Relaxed structures from a DFT study of the aqueous cleavage of the Ge-Ge bond of Ge(GeH3)3-GeH3 (a cluster model of germanium) by water (helped by NH3); 3 further explicit waters

They can include metastable forms and fragments. Learned potentials proposed many of the starting structures.

The reactants' complex (5 Ge, 23 H, 1 N and 4 O atoms, singlet), relaxed in B3LYP-D4 in a continuum of water:
33
pbc="F F F"
Ge -2.906 -1.181 -2.961
Ge -1.234 -0.998 -1.191
Ge 0.963 -1.356 -2.185
Ge -1.413 1.242 -0.246
Ge -1.722 -2.7 0.49
O 1.492 -1.008 1.85
N 2.136 2.407 -1.081
O 2.569 1.467 1.424
O -0.698 -0.235 3.29
O 0.76 2.217 3.457
H -2.66 -0.13 -4.066
H -2.865 -2.579 -3.617
H -4.33 -0.959 -2.404
H 2.067 -1.446 -1.109
H 1.324 -0.191 -3.133
H 0.988 -2.666 -3.003
H -1.382 2.296 -1.376
H -0.275 1.559 0.736
H -2.755 1.389 0.506
H -2.786 -2.189 1.485
H -2.278 -3.971 -0.19
H -0.466 -3.104 1.289
H 1.387 3.103 -1.081
H 1.266 -1.395 0.99
H 2.432 1.827 0.483
H 1.839 1.661 -1.715
H 2.95 2.851 -1.512
H 3.517 1.548 1.605
H 1.919 -0.14 1.639
H -1.463 -0.187 2.697
H 0.037 -0.585 2.727
H 1.411 2.024 2.747
H 0.173 1.431 3.452

The products' complex (5 Ge, 23 H, 1 N and 4 O atoms, singlet), relaxed in B3LYP-D4 in a continuum of water:
33
pbc="F F F"
Ge -2.339 -2.591 -0.056
Ge -0.864 -0.676 0.322
Ge 1.011 -1.232 1.783
Ge -2.122 1.355 0.841
Ge 1.099 2.651 3.176
O 1.717 1.702 -1.047
N -1.977 0.104 -3.14
O -0.04 -0.342 -1.304
O 1.859 -2.213 -1.793
O 3.791 -0.187 -1.357
H -1.538 -3.779 -0.631
H -2.998 -3.038 1.266
H -3.456 -2.228 -1.058
H 1.627 -2.573 1.328
H 0.519 -1.387 3.235
H 2.101 -0.147 1.731
H -2.722 1.288 2.26
H -3.28 1.5 -0.172
H -1.224 2.603 0.734
H 0.065 1.518 3.22
H 0.463 3.954 3.695
H 1.574 2.868 1.729
H 1.031 0.991 -1.15
H 1.628 1.996 -0.127
H -2.803 -0.441 -2.882
H -1.744 -0.149 -4.103
H 2.308 2.284 4.055
H -2.265 1.085 -3.154
H -0.739 -0.174 -2.023
H 1.84 -2.767 -0.998
H 1.123 -1.56 -1.654
H 3.151 0.545 -1.213
H 3.207 -0.961 -1.517

An intermediate (5 Ge, 23 H, 1 N and 4 O atoms, singlet), relaxed in B3LYP-D4 in a continuum of water:
33
pbc="F F F"
Ge -0.601 -2.469 0.406
Ge 0.997 -0.878 -0.525
Ge 0.989 -0.888 -2.97
Ge 3.222 -1.079 0.468
Ge 2.756 2.895 -0.846
O -1.968 1.236 -1.353
N -3.832 0.116 0.4
O -2.565 -0.287 2.867
O -0.18 0.992 2.623
O 0.33 0.783 -0.013
H -0.205 -3.885 -0.059
H -2.03 -2.174 -0.091
H -0.59 -2.44 1.948
H -0.418 -0.526 -3.494
H 1.361 -2.29 -3.496
H 1.999 0.134 -3.529
H 3.645 -2.563 0.502
H 3.191 -0.542 1.914
H 4.273 -0.287 -0.335
H 4.02 3.014 0.129
H 3.621 2.501 -2.133
H 2.705 4.459 -1.192
H -1.107 1.111 -0.872
H -1.859 0.732 -2.174
H -4.179 -0.781 0.045
H -3.36 -0.038 1.327
H -4.624 0.756 0.518
H -1.678 0.155 2.809
H -2.361 -1.233 2.927
H 0.545 0.54 3.081
H 0.045 0.92 1.656
H -3.147 0.522 -0.288
H 1.004 1.492 -0.251
